DFT results

Task: estimate the r²SCAN+rVV10 result for Al-doped, O-deficient tetragonal Hf0.5Zr0.5O2 (P42/nmc) with Al on 6.25% of cation sites and compensating vacancies on 1.56% of O sites (polar-phase (001) in-plane lattice, ε∥ = -3%, this phase in its lowest-energy epitaxial orientation, single quasirandom Hf15Zr15Al2O63 supercell) (remark: the tetragonal cell is distorted, and is tetragonal only on average).
Answer: unit-cell volume per cation site 32.48 Å3 and average in-plane stress (positive = tensile, negative = compressive) -8.9 GPa

Task: estimate the DFT-PBEsol result for a Σ25 (710)/[001] symmetric tilt boundary in fcc iridium (remark: not checked against measurements).
Answer: separation work 4.88 J m⁻²

Task: estimate the DFT-r2SCAN result for Li/V co-doped zinc-blende AlN (16.7% Li and 16.7% V, as fractions of cation sites) (zero external stress, random alloy modelled by one Al32Li8V8N48 SQS) (remark: not checked against measurements; an electronic state is unsure).
Answer: a-axis lattice constant 4.409 Å

Task: estimate the DFT-r2SCAN result for a Zn atom (bonded to 4 O; 3.43 Å from the defect) at interstitial H (charge -1; as H on metal; nearest metals Zn at 1.7 Å, Zn at 2.0 Å, Zn at 2.2 Å, Zn at 3.0 Å and Ga at 3.2 Å) in amorphous Ga-Zn-O with Ga:Zn = 1:5 (remark: not checked against measurements; a learned potential made the glass; usually not the lowest form at this charge; without the cell's charged background, about 0.2 eV higher per unit of positive charge; with the core hole its sign may differ).
Answer: initial-state ΔBE(Zn 1s) vs. the Zn mean in the defect-free film -0.49 eV and Zn 1s binding energy shift in the initial-state approximation, relative to the same atom without the defect -0.24 eV

Q: What does a collision-limit estimate on PBE0-D3(BJ) give for the gas-phase reaction HfCl4(thf) → HfCl4 + THF (thf: tetrahydrofuran) (remark: not checked against measurements)?
A: The log₁₀ of the upper-bound high-pressure-limit rate coefficient in s⁻¹ at 200 °C is 8.9, the log₁₀ of the upper-bound high-pressure-limit rate coefficient in s⁻¹ at 300 °C is 10.5 and the log₁₀ of the upper-bound high-pressure-limit rate coefficient in s⁻¹ at 400 °C is 11.6.

Task: estimate the PBEsol on r²SCAN geometries result for slip by [0001] on (10-10) in BeO (P63mc) (between atomic planes 1.55 Å apart) (remark: not checked against measurements; a relaxation didn't converge; the crystal came apart on this path, so it's no barrier to slip).
Answer: γus (normal relaxation only) 3793 mJ/m²

Task: estimate the TASK on r²SCAN geometries result for GaN:Si (P6_3mc, N_Si = 9.2×10²⁰ cm⁻³, substitutional on 2.08% of the N sublattice) (neutral dopants in a periodic supercell, undoped r2SCAN lattice parameters, without SOC) (remark: not checked against measurements).
Answer: spin magnetic moment per dopant atom 1 μB, site-projected magnetic moment of Si 0.20 μB and magnetic moment on the ligands of Si 0.15 μB

Task: estimate the LAK on r²SCAN geometries result for an O atom (bonded to 2 In and 2 Zn; 3.24 Å from the defect) at interstitial H (charge +1; as a hydroxyl; nearest metals Zn at 2.3 Å, Ga at 2.4 Å, In at 2.5 Å, In at 2.8 Å and Zn at 3.0 Å) in a-InGaZnO4 obtained at a quenching rate of 3 K ps⁻¹ (remark: such values missed their lab check; a learned potential made the glass; includes a lasting rearrangement of the glass; the sign means little, as η is near 1).
Answer: ¹⁷O quadrupolar coupling constant C_Q -2.04 MHz

Task: estimate the ωB97X-D3(BJ) result for the pre-abstraction complex for RhCl3 + SiCl3 → RhCl2 + SiCl4 (gas phase) (spin-1/2 state) (remark: a ground state's spin is unsure).
Answer: entropy difference ΔS vs. free reactants (298 K, 1 bar) -174.9 J/(mol K)

Task: estimate the r²SCAN-D4//ωB97X-D3(BJ) result for the gas-phase dissociative electron attachment e⁻ + MoOCl(OiPr) → MoO(OiPr)⁻ + Cl (remark: not checked against measurements).
Answer: reaction threshold energy from thermochemistry at 0 K 3.66 eV

Q: What does r²SCAN+rVV10 give for GaCl3 on the hydroxylated (111) surface of cubic bixbyite In2O3, 3.4 bridging OH nm⁻² (non-dissociative adsorption, θ = 0.56 nm⁻²) (remark: not checked against measurements; counts from the monomer, though the vapour can be largely dimers)?
A: The ΔE_ads (negative means binding) is -2.78 eV.

Task: estimate the RPBE//r²SCAN+rVV10 result for the reaction NH3(g) → NH2* + H* (dissociative adsorption) at two neighbouring top atoms (bare Si and bare Si) on Si(111) surface with all other surface sites capped by H (1.15 nm² simulation cell) (remark: r2SCAN+rVV10 missed its lab check on barriers).
Answer: barrier height referenced to the adsorbed state 0.46 eV, transition-state energy relative to the separated reactants -0.60 eV and energy barrier of the reverse step 1.49 eV

Task: estimate the DFT-HSE06 result for Cl on O's site in a stack of amorphous Al2O3 between Mo(110) electrodes (1.8 Å from the electrode's outer plane at interface 1, at a site bonded to 1 Al + 3 Mo, 8.9×10¹³ per cm²) (remark: one site in one model; includes another atom's leaving its site).
Answer: Bader charge transfer from defect to electrode, in electrons gained by the electrode 0.29 and net atomic charge of Cl from Bader analysis -0.68 e

Q: What does B2GP-PLYP-D3(BJ)//ωB97X-D3(BJ) give for the gas-phase dissociative electron attachment e⁻ + ZnMe2(NMe3) → ZnMe(NMe3) + CH3⁻ (remark: not checked against measurements)?
A: The reaction threshold energy from thermochemistry at 0 K is 3.15 eV.

Q: What does r²SCAN+rVV10 give for a parallel bilayer of SnSe2 on HfSe2 with its upper layer shifted 7/12 of the cell's long diagonal from AbC CaB stacking (sites lettered from the bottom, anions in capitals, strained to a common lattice, AbC AbC is at 1/3) (remark: not checked against measurements)?
A: The relative energy with respect to AbC AbC stacking is 19.64 meV per unit cell, the interlayer distance between facing atomic planes is 3.264 Å and the electrostatic potential of the top vacuum region relative to the bottom one is -48.6 mV.

Task: estimate the harmonic transition-state theory on optB88-vdW//rev-vdW-DF2 result for the CuAl2(001) surface reaction AlH(CH3)2* → Al(CH3)2* + H* (θ phase, Al-terminated slab, 21.9 at./nm² of preadsorbed Cu) (periodic surface cell of 1.46 square nanometres) (remark: the same calculation in rev-vdW-DF2 missed its lab check on clean surfaces' barriers; the surface itself rearranges; the layer rearranges into a lower form than its reference; it may split as it lands; the layer has a lower arrangement that the search missed; the barrier may be too high, as the path starts above the reactants' lowest state; counts from the reactant's rearranged layer; the layer is metastable).
Answer: log10 of the forward rate coefficient in s⁻¹ at 200 °C 1.1, log10 of the forward rate coefficient in s⁻¹ at 300 °C 3.3 and log10 of the forward rate coefficient in s⁻¹ at 400 °C 5.0

Task: estimate the PBE0-D3(BJ)//ωB97X-D3(BJ) result for the gas-phase dissociative electron attachment e⁻ + InMeF2 → InF2⁻ + CH3 (remark: not checked against measurements).
Answer: reaction threshold energy from thermochemistry at 0 K -0.44 eV

Task: estimate the HSE06 ΔSCF on r²SCAN+rVV10 geometries result for a surface O atom (bonded to 2 Hf; 0.7 Å below the adsorbate-free surface's top heavy atom) beside the adsorbed product of the step O-H* + (O)2Hf(NEtMe)2* → (O)3Hf(NEtMe)* + HNEtMe (earlier: Hf(NEtMe)4 binds at O-H and loses NEtMe as HNEtMe, then the grafted group loses NEtMe as HNEtMe to another O-H) on hydroxylated (-111) face of monoclinic-phase HfO2 bearing 2.3 terminal and 2.3 bridging OH groups per square nanometer (adsorbate coverage of 0.76 per nm²) (remark: its lab check passed, but had no case like this; the product may have lower forms).
Answer: O 1s core-electron binding energy (CEBE) from the adsorbate-free substrate's vacuum level on a scale anchored to one measured line 534.30 eV and O 1s relative binding energy (substrate line set to zero) -0.90 eV

Q: What does ωB97M-V//ωB97X-D3(BJ) give for gaseous CH3CBrCH3 (remark: not checked against measurements)?
A: The EA_ad is 0.71 eV.

Q: What does PBEsol on rescaled r²SCAN geometries give for an additional N atom in a-Ru50Ta50 (in one cell, at the most stable site, with nearby atoms Ta 2.09, Ta 2.12, Ta 2.13, Ta 2.15, Ru 2.16, Ru 2.40 Å away, without zero-point energy) (remark: not checked against measurements; a learned potential made the glass)?
A: The energy of solution per solute atom at the most favorable site with respect to gas-phase N2 is -2.01 eV.

Task: estimate the transition-state theory on r²SCAN+rVV10 result for the reaction SiH2Cl2(g) → SiHCl2* + H* (dissociative adsorption) at the two atoms of one dimer (bare Ge and bare Ge) on clean Si(001)-2×1 with its outermost two layers replaced by Ge (2.36 nm² simulation cell) (remark: this method missed its lab check on barriers).
Answer: log10(rate/s⁻¹) per free site from the gas at 1 Torr, 400 °C -0.2, log10(rate/s⁻¹) per free site from the gas at 1 Torr, 600 °C 0.2, log10(rate/s⁻¹) per free site from the gas at 1 Torr, 800 °C 0.5, log10(rate/s⁻¹) per free site from the gas at 1 Torr, 1000 °C 0.7, log10 k (s⁻¹) for barrier crossing from the adsorbed state, 400 °C 7.5 and log10 k (s⁻¹) for barrier crossing from the adsorbed state, 600 °C 8.4

Q: What does r²SCAN+rVV10 give for an N atom (in C2H6N; bonded to 2 C, and to Ti of the surface) of reacted Ta(NMe2)5 (split into C8H24N4Ta (on Si and Ti) and C2H6N (on Ti)) on bare C54-phase TiSi2(001) (adsorbate coverage of 0.64 per nm²) (remark: the thin slab distorts; the surface is metastable, as it has a lower form; other products may be lower)?
A: The bonded N–C distance is 1.45 Å, the adsorbate–substrate bond distance d(N–Ti) is 1.99 Å and the height z (z = 0 at the top heavy atom of the adsorbate-free surface) is 2.1 Å.

Q: What does r²SCAN+rVV10 give for SiH3(NMe2) adsorbed on amorphous SiO2 with 4.1 Si-CH3 per nm² (non-dissociative adsorption, θ = 0.69 nm⁻²) (remark: one small patch, and a learned potential made the glass)?
A: The surface distortion energy is 0.01 eV, the adsorbate strain energy (distortion/interaction analysis) is 0.01 eV, the adsorbate-surface interaction energy E_int at the adsorbed geometry is -0.52 eV and the ΔEc,nl on adsorption (nonlocal dispersion term) is -0.33 eV.

Task: estimate the optB88-vdW//r²SCAN+rVV10 result for the reaction [C5H7O2]* + Ru(tmm)(CO)3 → [C5H7O2]Ru(tmm)(CO)2* + CO (Ru(tmm)(CO)3 = tricarbonyl(trimethylenemethane)ruthenium) at a full inhibitor layer of acetylacetone (enol) (bound by Hacac → C5H7O2* + ½ H2; 2.7 per nm²) on clean (0001) facet of Co (1.47 nm² periodic slab model) (remark: not checked against measurements; an unconfirmed saddle).
Answer: transition-state energy relative to the separated reactants 1.32 eV and surface reaction barrier starting from the adsorbed state 1.95 eV

Task: estimate the r²SCAN+rVV10 result for TiN(111), with a full layer of O in the places of the next N, after adsorbing 6.5 F per nm² (0.93 nm² cell) (remark: a rebuilt layer, which a real surface needn't reach; from a provisional projection).
Answer: average F–Ti ICOHP of added F bonded to 1 Ti -6.47 eV and average F–Ti ICOBI of added F atoms coordinated to 1 Ti 0.98

Task: estimate the LAK on r²SCAN geometries result for 4H-SiC (P63mc) with N on 2.78% of the C sites (1.3×10²¹ cm⁻³) (periodic array of neutral dopants, site beside 4 Si (hexagonal), at the undoped r2SCAN lattice, site symmetry 3m, no spin-orbit coupling) (remark: the same calculation in HSE06 missed its lab check; another form is close in energy, and other methods may prefer it).
Answer: optical mass for the same number of electrons added to the frozen bands of the undoped host 0.456 mₑ and rigid-band unscreened plasma energy of the pristine host at equal electron density 2.02 eV

Q: What does PBE0-D3(BJ)/SMD//B3LYP-D4 with 12 explicit outer waters give for the dissociation of H3NSO3 into H⁺ and H2NSO3⁻ in aqueous solution (ligand, in any protonation state: sulfamate) (remark: the method's mean absolute error on like measurements is 1.6 log units)?
A: The pK_a at 25 °C is 1.1.

Task: estimate the r²SCAN+rVV10 result for the reaction Zr* + F* + Sn(acac)2(g) → Zr(acac)* + SnF(acac)(g) at the added Zr atom (originally bonded to 6 F) on (100) surface of β-ZrF4 with one ZrF4 unit added (in-plane supercell area: 1.54 nm2) (remark: not checked against measurements).
Answer: ligand uptake energy (negative = exothermic) -1.08 eV

Q: What does r²SCAN+rVV10//rev-vdW-DF2 give for the reaction Al(CH3CH(CH3)O)(N(CH3)2)* → Al(CH3CH(CH3)O)* + N(CH3)2* on Al-terminated Al3Ti(110) (remark: the same calculation in rev-vdW-DF2 missed its lab check)?
A: The activation energy from the adsorbed reactant is 1.19 eV.

Q: What does CCSD(T)//PBE0-D3(BJ) give for the gas-phase reaction SnCl3(NiPr2) → SnCl3(NHiPr) + propene (remark: not checked against measurements)?
A: The ΔH^‡(298 K), single step is 269.6 kJ mol⁻¹.

Task: estimate the r²SCAN-D4//ωB97X-D3(BJ) result for the gas-phase dissociative ionization e⁻ + Rh(CO)(CNMe) → Rh(CO)⁺ + CNMe + 2 e⁻ (CNMe: methyl isocyanide) (remark: not checked against measurements).
Answer: reaction threshold energy from thermochemistry at 0 K 9.92 eV

Task: estimate the DFT-r2SCAN result for Pca2₁ ZrO2 with Gd on 3.12% and Nb on 3.12% of the cation sites (zero external stress, one Zr30GdNbO64 SQS supercell, one domain, index 1 for the long axis and 3 for the polar axis, pointing along P relative to fluorite) (remark: not checked against measurements).
Answer: C44 84 GPa, C55 80 GPa and C66 118 GPa